Q: What does DFT-LDA give for Ga4TeSeS2 (P3m1)?
A: The calculated HOMO-LUMO gap is 0.198 eV.

Task: estimate the PET-OMat-S (machine-learned potential) result for a neutral vacant tantalum site in ilmenite-type LiTaO₃ (40-atom supercell, referenced to the pure elements).
Answer: E_form 16.22 eV

Q: What does r2SCAN+D3(BJ) give for a free-standing 2D crystal of BiSbTe₃ (R3m, #160) (2 monolayers)?
A: The average nearest-neighbor distance ⟨d_NN⟩ is 3.056 Å, the vertical distance between the top and bottom atoms is 17.89 Å and the mean interlayer spacing ⟨d⟩ is 10.44 Å.

Task: estimate the PBE+D3(BJ) result for a neutral H interstitial in HfTaS3Se (P3m1) (24-atom cell).
Answer: near-Fermi-level density of states (DOS, window half-width ≈ 0.4 eV) 0.317 states/eV per atom

Q: What does PBE+D3(BJ) give for a neutral Sn vacancy in SnPt2Se6 (P-3m1) (36-atom cell, from the pure elements)?
A: The E_form is 3.26 eV.

Task: estimate the PBE+D3 result for a sheet of InGaSSe (R3m) (3 layers).
Answer: cleaving energy 0.30 J m⁻²

Q: What does GGA-PBE give for NaSr₂LaTi₄O₁₂ (P4̄2m, #111)?
A: The average high-frequency dielectric constant is 6.441 and the static refractive index n(0) averaged over directions is 2.538.

Task: estimate the PET-OMAD-S+D3(BJ) (machine-learned potential) result for ZnBi2Se4 (R-3m).
Answer: incompressibility 53 GPa